DFT results

HISS gives Ni on Ti's site in rutile TiO2 (P42/mnm) (net spin 2 μB at charge +2 and 1 μB at charge +1) (remark: the same atoms are lower as another defect; the spin is unsure; one charge is never the lowest (negative U); depends on the cell's size; such values missed their lab check) a vertical photoluminescence energy for electron capture at charge +2 of 2.04 eV. HSE06 predicts that the Ba–H complex (Ba_Hf–H_i) in monoclinic hafnia (N↑ − N↓ equivalent to 1 μB at q = 0 and 0 μB at q = -1, higher-lying local minimum at q = -1) (remark: one charge is never the lowest (negative U); such energies were too low in their lab check) has a vertical photoluminescence energy for electron capture at charge 0 of 2.72 eV and a Franck-Condon photoionization energy for electron release from charge -1 of 5.55 eV. r2SCAN predicts that Al-site Fe in aluminum nitride (AlN) (total magnetization (μB): 4 for q = +1, 5 for q = 0) (remark: such energies were too low in their lab check) has a vertical photoluminescence energy for electron capture at charge +1 of 3.93 eV and an optical ionization energy (vertical) for hole detrapping from charge +1 of 0.98 eV. HISS gives Al-site Ni in corundum (aluminum oxide) (total magnetization (μB): 0 for q = +1, 1 for q = 0) (remark: such values missed their lab check) a vertical photoluminescence energy for electron capture at charge +1 of 6.43 eV, a Franck-Condon photoionization energy for electron release from charge 0 of 9.00 eV, a vertical photoluminescence energy for hole capture at charge 0 of 0.44 eV and an optical ionization energy (vertical) for hole detrapping from charge +1 of 3.02 eV. DD-r2SCAN gives the Al–vacancy complex (Al_Ga–V_Zn) in IGZO (InGaZnO4) (P2/m) (no cation disorder, net spin moment per supercell 1 μB in charge state -1 and 0 μB in charge state -2) (remark: one charge is never the lowest (negative U); such values missed their lab check) a vertical photoluminescence energy for electron capture at charge -1 of 0.73 eV, a Franck-Condon photoionization energy for electron release from charge -2 of 3.35 eV, a vertical photoluminescence energy for hole capture at charge -2 of 0.73 eV and an optical ionization energy (vertical) for hole detrapping from charge -1 of 3.35 eV. DD-r2SCAN gives Ni on Hf's site in HfSiO4 (I41/amd) (net spin 2 μB at charge 0 and 3 μB at charge -1) (remark: such values missed their lab check) a vertical photoluminescence energy for electron capture at charge 0 of 1.50 eV, a Franck-Condon photoionization energy for electron release from charge -1 of 8.09 eV, a vertical photoluminescence energy for hole capture at charge -1 of 0.50 eV and an optical ionization energy (vertical) for hole detrapping from charge 0 of 7.08 eV. r2SCAN gives Ge-site Mg in α-quartz germania (P3121) (N↑ − N↓ equivalent to 4 μB at q = +2 and 3 μB at q = +1, higher-lying local minimum at q = +1) (remark: it has rearranged away from the named sites; the same atoms are lower as another defect; the spin is unsure; one charge would lose its carrier to a band; such energies were too low in their lab check) a vertical photoluminescence energy for electron capture at charge +2 of 3.39 eV and an optical ionization energy (vertical) for hole detrapping from charge +2 of 0.83 eV. HSE06 gives Y-site Si in cubic yttria (Y sublattice position coordinated by 6 O atoms, mean separation 2.28 Å, total spin magnetization 1 μB (charge state 0), 0 μB (charge state -1), metastable state of the 0 defect) (remark: it has rearranged away from the named sites; one charge is never the lowest (negative U); such energies were too low in their lab check) a vertical photoluminescence energy for electron capture at charge 0 of 0.44 eV and a Franck-Condon photoionization energy for electron release from charge -1 of 3.36 eV. r2SCAN gives the Bi–C complex (Bi_Si–C_Si) in silicon (Si) (total magnetization (μB): 0 for q = +1, 1 for q = 0) (remark: such energies were too low in their lab check) a vertical photoluminescence energy for electron capture at charge +1 of 0.16 eV, a Franck-Condon photoionization energy for electron release from charge 0 of 0.57 eV, a vertical photoluminescence energy for hole capture at charge 0 of 0.20 eV and an optical ionization energy (vertical) for hole detrapping from charge +1 of 0.61 eV. r2SCAN predicts that Ga-site Zr in gallium phosphide (GaP) (total magnetization (μB): 0 for q = +1, 1 for q = 0) (remark: such energies were too low in their lab check) has a vertical photoluminescence energy for electron capture at charge +1 of 0.68 eV, a Franck-Condon photoionization energy for electron release from charge 0 of 0.86 eV, a vertical photoluminescence energy for hole capture at charge 0 of 0.98 eV and an optical ionization energy (vertical) for hole detrapping from charge +1 of 1.16 eV. HSE06 gives the C–vacancy complex (C_N–V_N) in beta-silicon nitride (P63/m) (3-fold Si-coordinated N site (mean distance 1.74 Å) and 3-fold Si-coordinated N site (mean distance 1.74 Å), total magnetic moment 1 μB for q = -1 and 0 μB for q = -2, metastable configuration for q = -1) (remark: the pair isn't bound at some charges; such energies were too low in their lab check) a vertical photoluminescence energy for electron capture at charge -1 of 1.28 eV, a Franck-Condon photoionization energy for electron release from charge -2 of 3.16 eV, a vertical photoluminescence energy for hole capture at charge -2 of 2.61 eV and an optical ionization energy (vertical) for hole detrapping from charge -1 of 4.49 eV. HSE06 predicts that Hf-site Rh in ordered Hf0.5Zr0.5O2 (Pc) (N↑ − N↓ equivalent to 1 μB at q = -2 and 0 μB at q = -3, higher-lying local minimum at q = -2) (remark: the host also self-traps holes; such energies were too low in their lab check) has a vertical photoluminescence energy for hole capture at charge -3 of 2.46 eV and an optical ionization energy (vertical) for hole detrapping from charge -2 of 4.80 eV. HSE06 gives In on Ga's site next to a vacancy of Ga in wurtzite GaN (P63mc) (net spin 1 μB at charge -2 and 0 μB at charge -3) (remark: such energies were too low in their lab check) a vertical photoluminescence energy for electron capture at charge -2 of 0.35 eV, a Franck-Condon photoionization energy for electron release from charge -3 of 1.48 eV, a vertical photoluminescence energy for hole capture at charge -3 of 1.73 eV and an optical ionization energy (vertical) for hole detrapping from charge -2 of 2.86 eV. HISS gives the Cl–vacancy complex (Cl_C–V_Si) in 4H-silicon carbide (Si_h–C_k site pair, total magnetization 1 μ_B (q = +2) and 2 μ_B (q = +1)) (remark: the spin is unsure; may be a broken-symmetry spin state; such values missed their lab check) a vertical photoluminescence energy for electron capture at charge +2 of 2.01 eV, a Franck-Condon photoionization energy for electron release from charge +1 of 2.82 eV, a vertical photoluminescence energy for hole capture at charge +1 of 0.86 eV and an optical ionization energy (vertical) for hole detrapping from charge +2 of 1.67 eV. r2SCAN predicts that a missing Sc atom in C-type scandia (Sc site, CN = 6 (O), d_avg = 2.12 Å, M = 0 μB (q = +1), 1 μB (q = 0)) (remark: the spin is unsure; may be a broken-symmetry spin state; such energies were too low in their lab check) has a vertical photoluminescence energy for electron capture at charge +1 of 3.32 eV and an optical ionization energy (vertical) for hole detrapping from charge +1 of 1.11 eV. DD-r2SCAN predicts that the Mg–vacancy complex (Mg_Ga–V_Ga) in monoclinic gallium(III) oxide (4-fold O-coordinated Ga site (mean distance 1.84 Å) and 6-fold O-coordinated Ga site (mean distance 2.00 Å), total magnetic moment 2 μB for q = -2 and 1 μB for q = -3, metastable configuration for q = -2) (remark: the pair isn't bound at some charges; an unsure charge correction; the host also self-traps holes; its two charges lie on unlike sites; such values missed their lab check) has a vertical photoluminescence energy for hole capture at charge -3 of 1.27 eV and an optical ionization energy (vertical) for hole detrapping from charge -2 of 4.19 eV. DD-r2SCAN gives Y on Zr's site in ZrSiO4 (I41/amd) (net spin 1 μB at charge 0 and 0 μB at charge -1) (remark: such values missed their lab check) a vertical photoluminescence energy for electron capture at charge 0 of 5.06 eV, a Franck-Condon photoionization energy for electron release from charge -1 of 7.56 eV, a vertical photoluminescence energy for hole capture at charge -1 of 0.12 eV and an optical ionization energy (vertical) for hole detrapping from charge 0 of 2.62 eV. DD-r2SCAN predicts that Zr-site Ag in monoclinic zirconium dioxide (P21/c) (total magnetization (μB): 0 for q = -1, 1 for q = -2) (remark: such values missed their lab check) has a vertical photoluminescence energy for electron capture at charge -1 of 2.44 eV and a Franck-Condon photoionization energy for electron release from charge -2 of 4.87 eV. HSE06 predicts that a missing Mg atom in magnesium oxide (MgO) (total magnetization (μB): 2 for q = 0, 1 for q = -1) (remark: such energies were too low in their lab check) has a vertical photoluminescence energy for electron capture at charge 0 of 4.59 eV and an optical ionization energy (vertical) for hole detrapping from charge 0 of 1.95 eV. HSE06 gives Ge on B's site in cubic BAs (F-43m) (net spin 0 μB at charge +1 and 1 μB at charge 0) (remark: such energies were too low in their lab check) a vertical photoluminescence energy for hole capture at charge 0 of 1.78 eV and an optical ionization energy (vertical) for hole detrapping from charge +1 of 1.82 eV. HISS gives La-site Co in A-lanthana (total magnetization (μB): 4 for q = 0, 3 for q = -1) (remark: the host also self-traps holes; such values missed their lab check) a vertical photoluminescence energy for hole capture at charge -1 of 0.92 eV and an optical ionization energy (vertical) for hole detrapping from charge 0 of 3.70 eV. DD-r2SCAN gives a substitutional Na atom in carbon (C) (Fd-3m) (total magnetization (μB): 2 for q = -1, 1 for q = -2) (remark: the spin is unsure; such values missed their lab check) a vertical photoluminescence energy for electron capture at charge -1 of 1.20 eV, a Franck-Condon photoionization energy for electron release from charge -2 of 1.48 eV, a vertical photoluminescence energy for hole capture at charge -2 of 4.10 eV and an optical ionization energy (vertical) for hole detrapping from charge -1 of 4.38 eV. HISS gives Ga-site Fe in gallium arsenide (GaAs) (total magnetization (μB): 5 for q = 0, 4 for q = -1) (remark: such values missed their lab check) a vertical photoluminescence energy for electron capture at charge 0 of 1.46 eV, a Franck-Condon photoionization energy for electron release from charge -1 of 1.65 eV, a vertical photoluminescence energy for hole capture at charge -1 of 0.07 eV and an optical ionization energy (vertical) for hole detrapping from charge 0 of 0.26 eV. r2SCAN predicts that B on N's site in h-BN (P63/mmc) (net spin 1 μB at charge +1 and 0 μB at charge 0) (remark: such energies were too low in their lab check) has a vertical photoluminescence energy for electron capture at charge +1 of 3.25 eV and an optical ionization energy (vertical) for hole detrapping from charge +1 of 1.54 eV. HISS predicts that the Ga–vacancy complex (Ga_In–V_In) in bixbyite indium(III) oxide (Ia-3) (6-fold O-coordinated In site (mean distance 2.19 Å) and 6-fold O-coordinated In site (mean distance 2.19 Å), total magnetic moment 1 μB for q = 0 and 0 μB for q = -1) (remark: the host also self-traps holes; such values missed their lab check) has a vertical photoluminescence energy for hole capture at charge -1 of 1.09 eV. DD-r2SCAN gives a F interstitial defect in alpha-quartz silica (N↑ − N↓ equivalent to 0 μB at q = +1 and 1 μB at q = 0, higher-lying local minimum at q = +1) (remark: the same atoms are lower as another defect; such values missed their lab check) a vertical photoluminescence energy for electron capture at charge +1 of 2.47 eV and an optical ionization energy (vertical) for hole detrapping from charge +1 of 8.11 eV.